rutile SnO2, neutral O interstitial (O_i), cell size N_atoms = 24 / HSE06@PBE / calculated widest gap in the density of states around EF 2.404 eV / calculated electronic gap between occupied and empty levels 2.404 eV [expt.: undoped SnO2 (P42/mnm): band gap 3.6 eV (bulk)]
Hf3TiN4 (Cmmm), W substituting for Hf (site 1 of 2), 16.7% W / r2SCAN / N(E) within ~0.4 eV of EF 0.313 states/eV per atom
AlAgCs2Cl6 (Fm-3m), neutral Cs vacancy (V_Cs), cell size N_atoms = 40 / r2SCAN (remark: doubtful) / net spin magnetic moment per cell 1 μ_B
HfTiC (Cmmm), V substituting for Ti, 1 in 8 / r2SCAN / N(E) within ~0.4 eV of EF 0.525 states/eV per atom
Hf2Y2O7 (010) (C2/m), 9.4 Å slab / PBEsol / valence band maximum below the vacuum level 5.77 eV
ordered Sn0.25Si0.75 (11-20) (R3m), film thickness: 4.1 Å, termination: H / LDA / valence band maximum below the vacuum level 5.22 eV
SnSi5Ge6 (P3m1), C substituting for Ge (site 5 of 6), 4.17% C / PBE / cell length a 3.992 angstrom / c 19.59 angstrom / average nearest-neighbor distance at the 4-coordinate dopant site 2.063 angstrom / ΔV_atom/V_atom -2.863 %
ordered CaCl1.5Br0.5 (11-20) (P-6m2), 4.7 Å slab / r2SCAN / valence band maximum below the vacuum level 7.02 eV
Pt2SnS6, Se-for-S substitution (Se_S) (next to 1 Pt and 2 Sn) in a sheet, 1-in-18 replacement / r2SCAN (remark: doubtful) / electron affinity χ 4.71 eV
ordered Mg0.5Zn0.5O (Cmmm) / MACE-MPA-0 (machine-learned potential) / Hill shear modulus 29.01 GPa / Young's modulus (Voigt–Reuss–Hill average) 79.65 GPa / polycrystalline Poisson's ratio ν (Hill average) 0.373 / polycrystalline longitudinal elastic wave velocity vl 6.024 km/s / polycrystalline shear wave velocity 2.713 km/s / elastic Debye temperature θD 389.2 K
L12 PtAu3 (Pm-3m), neutral Au vacancy, 32-atom cell, Pt-rich / PBEsol (remark: doubtful) / ΔEf 1.09 eV
SnGeSTe (11-20) (R3m), 8.3 Å slab / HSE06 / calculated bandgap 1.09 eV
TiHfN (010) (Cmmm), 11.2 Å slab / RPBE (remark: doubtful: it includes the strain energy of another functional's geometry) / surface energy γ 2.40 J/m2
YScInN3, (010) film, about 7 Å thick (on the ordered crystal's own axes), with Lu for the outermost Y / HSE06 / calculated min. direct gap 2.453 eV
Zr3Si3N8 (Pm) / PBE / average volume per atom 13.6 A^3/atom
NbYO4 (100) (P21), 10.2 Å slab / PBEsol / surface energy γ 1.03 J/m2